According to rev-vdW-DF2//r2SCAN+rVV10, O-adsorbed Ru(0001) (θ = 7.9 O/nm², initially adsorbate-free surface) (lateral cell area of 0.76 nm²) (remark: r2SCAN+rVV10 missed its lab check on level shifts) has an electron work function of 5.97 eV and a work-function difference, modified minus unmodified surface of 0.74 eV.
At the r2SCAN+rVV10 level, a full inhibitor layer of aniline (bound by aniline → C6H6N* + ½ H2) on clean (100) facet of Cu (1.01 nm² supercell, coverage of 3.9 molecules/nm²) shows a workfunction of 3.80 eV.